Simulation summary

Within GGA-PBE, ordered IrGe0.5Si0.5 [P21, no. 4] (remark: doubtful) is found to have a near-Fermi-level density of states (DOS, window half-width ≈ 0.2 eV) of 0.121 states/eV per atom.

ordered In0.875Ga0.125 [Cmmm, no. 65] (+1.5% axial strain in the [100] direction) was studied in WC, where its near-Fermi-level density of states (DOS, window half-width ≈ 0.2 eV) equals 0.463 states/eV per atom.

A 2D slab of ReSTe was studied in GGA-PBEsol, where its near-Fermi-level density of states (DOS, window half-width ≈ 0.2 eV) equals 0.740 states/eV per atom.

TaRhIr2 [P4/mmm, no. 123] (at the lattice parameters of TaRhCo2) was studied in GGA-PBEsol, where its near-Fermi-level density of states (DOS, window half-width ≈ 0.2 eV) equals 0.312 states/eV per atom, its average electron speed at the Fermi level equals 7.436 10⁵ m/s, its unscreened plasma energy averaged over polarisation directions equals 6.388 eV, its intraband plasma frequency ωp (E ∥ ab) equals 6.509 eV, its Drude plasma energy ħω_p along the c axis equals 6.139 eV and its direction-averaged ρλ equals 10.27 10⁻¹⁶ Ω m².

PdIn [P-6m2, no. 187] was studied in GGA-PBE, where its near-Fermi-level density of states (DOS, window half-width ≈ 0.2 eV) equals 0.467 states/eV per atom and its average electron speed at the Fermi level equals 7.312 10⁵ m/s.

Within PW91, PdPtSn8 [C222, no. 21] (+3% axial strain in the [100] direction) (remark: doubtful) is found to have a near-Fermi-level density of states (DOS, window half-width ≈ 0.2 eV) of 0.408 states/eV per atom.

Within GGA-PBEsol, AgCuNiSn [Pmm2, no. 25] is found to have a near-Fermi-level density of states (DOS, window half-width ≈ 0.2 eV) of 0.411 states/eV per atom.

Within r2SCAN meta-GGA, ZrNbN2 [P-6m2, no. 187] (-1.5% equibiaxial strain in (0001)) is found to have a near-Fermi-level density of states (DOS, window half-width ≈ 0.2 eV) of 0.333 states/eV per atom, an average electron speed at the Fermi level of 4.453 10⁵ m/s, a strain-induced change in total energy of 10.67 meV per atom and an average in-plane stress (tensile positive) of -10.29 GPa.

Fe3Si [Pm-3n, no. 223] was studied in GGA-PBE (remark: doubtful), where its near-Fermi-level density of states (DOS, window half-width ≈ 0.2 eV) equals 0.785 states/eV per atom.

Within r²SCAN+rVV10, NbAs2 [I4/mmm] is found to have a near-Fermi-level density of states (DOS, window half-width ≈ 0.2 eV) of 0.448 states/eV per atom.

AlCu [P4/mmm, no. 123] (+2.25% equibiaxial strain in (001)) was studied in GGA-PBEsol, where its near-Fermi-level density of states (DOS, window half-width ≈ 0.2 eV) equals 0.313 states/eV per atom, its average electron speed at the Fermi level equals 9.031 10⁵ m/s and its average in-plane stress (tensile positive) equals 2.938 GPa.

RuNi3 [Pmmn] was studied in DFT-LDA, where its near-Fermi-level density of states (DOS, window half-width ≈ 0.2 eV) equals 1.749 states/eV per atom.